DFT results

formula & space group & case & functional & result & expt. \\
\hline
Rb$_{3}$Ag$_{3}$Sb$_{2}$ (rubidium silver antimonide) & No. 166 & - & r²SCAN & ρ 5.030 g/cm^3; mean nearest-neighbour distance 3.135 Å; lattice constant a 6.397 Å; lattice parameter c 23.01 Å; average bond length from Rb to its 14 closest atoms 3.942 Å & - \\
MgSnZn$_{3}$O$_{5}$ (magnesium tin zinc oxide) & No. 44 & - & r²SCAN & ρ 5.342 g/cm^3; mean nearest-neighbour distance 2.009 Å; lattice constant a 3.278 Å; b-axis length 3.304 Å; lattice parameter c 24.06 Å; mean bond length between the Sn site and its 4 nearest neighbours 2.311 Å & - \\
AgAsO$_{3}$ & No. 148 & - & r²SCAN & ρ 6.421 g/cm^3; mean nearest-neighbour distance 1.946 Å; lattice constant a 4.905 Å; lattice parameter c 17.19 Å; mean bond length between the Ag site and its 3 nearest neighbours 2.380 Å & - \\
Sc$_{2}$In$_{2}$GaN$_{5}$ (scandium indium gallium nitride) & No. 12 & - & r²SCAN & ρ 6.620 g/cm^3; mean nearest-neighbour distance 2.207 Å; lattice constant a 10.63 Å; b-axis length 3.200 Å; lattice parameter c 7.790 Å; conventional unit cell angle β 119.6 ° & - \\
SnGe (tin germanide) & No. 12 & - & GGA-PBEsol & ρ 7.040 g/cm^3; mean nearest-neighbour distance 2.736 Å; lattice constant a 6.151 Å; b-axis length 5.568 Å; lattice parameter c 5.979 Å; conventional unit cell angle β 118.2 ° & - \\
Ru$_{2}$N (ruthenium nitride) & No. 58 & - & r²SCAN & ρ 10.41 g/cm^3; mean nearest-neighbour distance 1.968 Å; lattice constant a 4.952 Å; b-axis length 4.971 Å; lattice parameter c 2.802 Å; mean bond length between the N site and its 6 nearest neighbours 2.045 Å & - \\
BaLaAuO$_{4}$ (barium lanthanum gold oxide) & No. 107 & - & r²SCAN & ρ 7.907 g/cm^3; mean nearest-neighbour distance 2.206 Å; lattice constant a 3.860 Å; lattice parameter c 15.15 Å; mean bond length between the Au site and its 6 nearest neighbours 2.271 Å & - \\
CdSiGeO$_{5}$ & No. 15 & - & HSE & ρ 5.733 g/cm^3; mean nearest-neighbour distance 1.808 Å; lattice constant a 6.481 Å; b-axis length 8.499 Å; lattice parameter c 6.760 Å; conventional unit cell angle β 114.2 ° & - \\
intermetallic Nb$_{2}$Pt & No. 129 & - & r²SCAN & ρ 12.24 g/cm^3; mean nearest-neighbour distance 2.740 Å; lattice constant a 3.354 Å; lattice parameter c 9.188 Å; mean bond length between the Pt site and its 14 nearest neighbours 2.979 Å & - \\
Cs$_{3}$LaIn$_{2}$S$_{6}$ (cesium lanthanum indium sulfide) & No. 8 & - & r²SCAN & ρ 4.590 g/cm^3; mean nearest-neighbour distance 2.887 Å; lattice constant a 7.030 Å; b-axis length 12.17 Å; lattice parameter c 8.451 Å; conventional unit cell angle β 106.2 ° & - \\
Hf$_{2}$PtSSe$_{5}$ & No. 156 & - & r²SCAN+rVV10 & ρ 7.635 g/cm^3; mean nearest-neighbour distance 2.587 Å; lattice constant a 3.713 Å; lattice parameter c 17.83 Å; mean bond length between the Pt site and its 6 nearest neighbours 2.511 Å & - \\
SrRhP & P63/mmc & - & r²SCAN & ρ 5.713 g/cm^3; mean nearest-neighbour distance 2.634 Å; lattice constant a 4.010 Å; lattice parameter c 9.247 Å; mean bond length between the Rh site and its 3 nearest neighbours 2.315 Å & - \\
Pb$_{3}$S$_{4}$ (lead sulfide) & No. 55 & - & r²SCAN & ρ 6.557 g/cm^3; mean nearest-neighbour distance 2.704 Å; lattice constant a 7.953 Å; b-axis length 11.72 Å; lattice parameter c 4.076 Å; average distance from the S site to the atoms in its nearest-neighbour shell 2.896 Å & - \\
cubic NaTaO$_{3}$ & No. 221 & - & HSE & ρ 6.839 g/cm^3; mean nearest-neighbour distance 2.133 Å; lattice constant a 3.940 Å; mean bond length between the Na site and its 12 nearest neighbours 2.786 Å & a = 3.881 Å (perovskite); NaTaO3 (perovskite type, Pnma): density = 7.119 g/cm³ (X-ray cell volume) \\
intermetallic Mo$_{2}$RhNi & No. 47 & - & r²SCAN & ρ 10.64 g/cm^3; mean nearest-neighbour distance 2.620 Å; lattice constant a 2.688 Å; b-axis length 3.867 Å; lattice parameter c 5.307 Å; mean bond length between the Rh site and its 12 nearest neighbours 2.703 Å & - \\
Mo$_{3}$As$_{2}$P & No. 190 & - & r²SCAN & ρ 8.328 g/cm^3; mean nearest-neighbour distance 2.510 Å; lattice constant a 5.741 Å; lattice parameter c 6.549 Å; average bond length from P to its 6 closest atoms 2.501 Å; average bond length from As to its 6 closest atoms 2.528 Å & - \\
ZnSc2O & R3m & - & GGA-PBEsol & ρ 4.730 g/cm^3; mean nearest-neighbour distance 2.367 Å; lattice constant a 3.155 Å; lattice parameter c 20.92 Å; mean bond length between the Zn site and its 12 nearest neighbours 3.027 Å & - \\
MgZnCd$_{3}$Te$_{5}$ (magnesium zinc cadmium telluride) & No. 1 & - & GGA-PBEsol & ρ 5.417 g/cm^3; mean nearest-neighbour distance 2.715 Å; lattice constant a 6.398 Å; b-axis length 7.819 Å; lattice parameter c 7.834 Å; average bond length from Zn to its 4 closest atoms 2.637 Å & - \\
α-Li$_{2}$O & - & +0.8% uniaxial deformation along [110] & GGA-PBEsol & ρ 2.062 g/cm^3; mean nearest-neighbour distance 1.978 Å; minimum first-shell distance around O 1.978 Å; maximum first-shell bond length around oxygen 1.991 Å; mean ε$_{trans}$ -0.150 % & unstrained Li2O (Fm-3m): density = 2.01 g/cm³ (288 to 293 K) \\
intermetallic Mg$_{2}$Zr$_{2}$Ag & No. 139 & - & r²SCAN & ρ 5.330 g/cm^3; mean nearest-neighbour distance 2.968 Å; lattice constant a 3.136 Å; lattice parameter c 21.48 Å; mean bond length between the Mg site and its 12 nearest neighbours 3.100 Å & - \\
intermetallic Zn$_{4}$IrCu & No. 139 & - & r²SCAN & ρ 8.788 g/cm^3; mean nearest-neighbour distance 2.524 Å; lattice constant a 6.087 Å; lattice parameter c 5.277 Å; mean bond length between the Zn site and its 15 nearest neighbours 3.179 Å & - \\
GaVO$_{4}$ (gallium vanadium oxide) & No. 227 & - & r²SCAN & ρ 4.455 g/cm^3; mean nearest-neighbour distance 1.731 Å; lattice constant a 8.196 Å; mean bond length between the Ga site and its 8 nearest neighbours 2.625 Å & - \\
intermetallic RhCuAg$_{4}$ & No. 47 & - & GGA-PBEsol & ρ 10.85 g/cm^3; mean nearest-neighbour distance 2.739 Å; lattice constant a 2.761 Å; b-axis length 3.921 Å; lattice parameter c 8.456 Å; mean bond length between the Cu site and its 12 nearest neighbours 2.764 Å & - \\
CuWSe$_{4}$ (copper tungsten selenide) & No. 13 & - & GGA-PBEsol & ρ 8.059 g/cm^3; mean nearest-neighbour distance 2.447 Å; lattice constant a 5.394 Å; b-axis length 7.046 Å; lattice parameter c 6.113 Å; average distance from the Se site to the atoms in its nearest-neighbour shell 2.487 Å & - \\